{"formula": "cubic magnesium oxide", "sg": "Fm3̄m, No. 225", "case": "Sc_{Mg} center, charge 0, spin 1/2, about D4h symmetry, nucleus: Sc with 6 O at 2.14 to 2.21 Å, part of the defect and with the most spin", "xc": "HSE06", "remark": "not checked against measurements", "⁴⁵Sc quadrupolar coupling constant CQ [MHz]": -10.6, "quadrupole asymmetry parameter": 0.00}
{"formula": "monoclinic zirconia", "sg": "P2₁/c, No. 14", "case": "(N_{O} + Sc_{Zr}) complex, charge -1, spin 1/2, on the O site with 4 Zr at a mean 2.21 Å, about C1 symmetry, nucleus: Sc with 6 O at 2.03 to 2.26 Å and 1 N at 2.56 Å, part of the defect, 2.56 Å from the atom with the most spin", "xc": "DD-PBE0 on HSE06 geometries", "remark": "not checked against measurements; this charge is never the stable one", "⁴⁵Sc quadrupolar coupling constant CQ [MHz]": -13.0}
{"formula": "tetragonal hafnium silicate", "sg": "I4₁/amd, No. 141", "case": "Sc_{Hf} center, charge +1, spin 1, about C1 symmetry, nucleus: Sc with 8 O at 2.05 to 2.77 Å, part of the defect, 2.29 Å from the atom with the most spin", "xc": "r2SCAN on HSE06 geometries", "remark": "not checked against measurements; a lower, rearranged state exists", "⁴⁵Sc quadrupolar coupling constant CQ [MHz]": -17.6}
{"formula": "wurtzite aluminum nitride", "case": "(Sc_{Al} + Y_{Al}) complex, charge -1, spin 1/2, about C1 symmetry, nucleus: Sc with 4 N at 2.04 to 2.11 Å, part of the defect and with the most spin", "xc": "HSE06", "remark": "not checked against measurements; the sign means little, as η is near 1", "⁴⁵Sc quadrupolar coupling constant CQ [MHz]": -16.7, "quadrupole asymmetry parameter": 0.98}
{"formula": "polar orthorhombic hafnium oxide", "sg": "Pca2₁, No. 29", "case": "(Sc_{Hf} + V_{O}) complex, charge +2, spin 1/2, on the O site with 3 Hf at a mean 2.10 Å, about C1 symmetry, nucleus: Sc with 6 O at 2.05 to 2.26 Å, part of the defect, 2.26 Å from the atom with the most spin", "xc": "DD-PBE0 on HSE06 geometries", "remark": "not checked against measurements; the electron may be partly the host's own; the sign means little, as η is near 1", "⁴⁵Sc quadrupolar coupling constant CQ [MHz]": -32.6}